DFT results

When Bi_Ge (site 2 of 2) in Zn₃Ga₂Ge₃N₈ in Cmm2 (1 in 6) is calculated with r2SCAN+SOC, the N(E) within ~0.4 eV of EF is 0.093 states/eV per atom.